Computed values

An In atom (bonded to 6 O; 2.21 Å from the defect) at an O vacancy holding one H (charge +1; as H on metal; the missing O was bonded to 1 In and 2 Zn; nearest metals Zn at 1.8 Å, In at 2.2 Å, Zn at 2.3 Å, In at 2.8 Å and Ga at 3.1 Å) in amorphous phase of InGaZnO₄ (270 K/ps quench) was studied in HSE06 on r2SCAN geometries (remark: such values missed their lab check, which had only other elements; a learned potential made the glass; includes a lasting rearrangement of the glass; the sign means little, as η is near 1), where its nuclear quadrupole interaction constant C_Q(¹¹⁵In) equals -222 MHz.